Calculated properties

crystal & symmetry & system & method & remark & result \\
\hline
InGaZnO$_4$ & P2/m & N–vacancy complex (NO–VIn), Ga and Zn ordered in rows, charge 0, spin 1, on the In site with 6 O at a mean 2.19 Å and the O site with 1 Ga and 3 In at a mean 2.15 Å, about C1 symmetry, nucleus: N with 1 O at 1.23 Å, 1 Zn at 2.13 Å and 2 In at 2.36 to 2.45 Å, part of the defect and with the most spin & PBEsol on HSE06 geometries & - & ¹⁴N isotropic hyperfine coupling constant 6.25 MHz; b(¹⁴N) in A∥ = a + 2b -10.2 MHz; C$_Q$(¹⁴N) 1.43 MHz; atomic spin population (Voronoi partitioning) 0.788 electrons \\
β-Si$_3$N$_4$ & - & interstitial C (C$_{\mathrm{i}}$), charge +3, spin 1/2, about Cs symmetry, nucleus: N with 1 C at 1.41 Å and 2 Si at 1.73 Å, 1.41 Å from the atom with the most spin & PBEsol on HSE06 geometries & - & ¹⁴N isotropic hyperfine coupling constant 13.8 MHz; b(¹⁴N) in A∥ = a + 2b 7.45 MHz; C$_Q$(¹⁴N) 2.13 MHz; atomic spin population (Voronoi partitioning) 0.145 electrons \\
GaN & - & Na on the Ga site (NaGa), charge 0, spin 1, about Cs symmetry, nucleus: N with 3 Ga at 1.94 to 1.96 Å and 1 Na at 2.25 Å, with the most spin, mean of 2 alike & r2SCAN on HSE06 geometries & in a test radical the isotropic part was over 25% off the all-electron value & ¹⁴N isotropic hyperfine coupling constant 22.7 MHz; b(¹⁴N) in A∥ = a + 2b 16.3 MHz \\
AlN & - & vacancy–H complex (V$_{\mathrm{N}}$–H$_{\mathrm{i}}$), charge -1, spin 1/2, about C1 symmetry, nucleus: N with 4 Al at 1.85 to 1.94 Å, 4.85 Å from the atom with the most spin & HSE06 & - & ¹⁴N isotropic hyperfine coupling constant 16.1 MHz; b(¹⁴N) in A∥ = a + 2b 1.49 MHz; C$_Q$(¹⁴N) -0.31 MHz; nuclear quadrupole coupling asymmetry η 0.31; atomic spin population (Voronoi partitioning) 0.037 electrons; N$_s$↑ − N$_s$↓ in the atom's PAW sphere 0.005 electrons \\
Si2N2O & Cmc21 & C on N's site next to a vacancy of N, charge -1, spin 1/2, about C1 symmetry, nucleus: N with 3 Si at 1.69 to 1.74 Å, 1.72 Å from the atom with the most spin & DD-PBE0 on HSE06 geometries & - & ¹⁴N isotropic hyperfine coupling constant 16.1 MHz; b(¹⁴N) in A∥ = a + 2b 1.70 MHz; C$_Q$(¹⁴N) -1.94 MHz; atomic spin population (Voronoi partitioning) 0.034 electrons \\
monoclinic HfO$_2$ & - & interstitial N (N$_{\mathrm{i}}$), charge +2, spin 1/2, about C1 symmetry, nucleus: N with 2 O at 1.35 to 1.36 Å and 4 Hf at 2.40 to 2.93 Å, part of the defect and with the most spin & r2SCAN on HSE06 geometries & in a test radical the isotropic part was over 25% off the all-electron value & ¹⁴N isotropic hyperfine coupling constant 62.4 MHz; b(¹⁴N) in A∥ = a + 2b 43.0 MHz \\
cubic Y$_2$O$_3$ & - & N on the O site (NO), charge +3, spin 1, about C1 symmetry, nucleus: N with 1 O at 1.26 Å and 3 Y at 2.45 to 2.72 Å, part of the defect and with the most spin & HSE06 & this charge is never the stable one & ¹⁴N isotropic hyperfine coupling constant 20.7 MHz; b(¹⁴N) in A∥ = a + 2b -18.3 MHz; C$_Q$(¹⁴N) 1.99 MHz; nuclear quadrupole coupling asymmetry η 0.04; atomic spin population (Voronoi partitioning) 1.305 electrons; N$_s$↑ − N$_s$↓ in the atom's PAW sphere 0.030 electrons \\
h-BN & P6$_3$/mmc & H–H complex (H$_{\mathrm{i}}$–H$_{\mathrm{i}}$), at the measured lattice, charge +1, spin 1/2, about Cs symmetry, nucleus: N with 3 B at 1.46 Å, 1.86 Å from the atom with the most spin & PBEsol on HSE06 geometries & this charge is never the stable one & ¹⁴N isotropic hyperfine coupling constant 14.2 MHz; b(¹⁴N) in A∥ = a + 2b 7.21 MHz; C$_Q$(¹⁴N) 0.94 MHz; atomic spin population (Voronoi partitioning) 0.133 electrons \\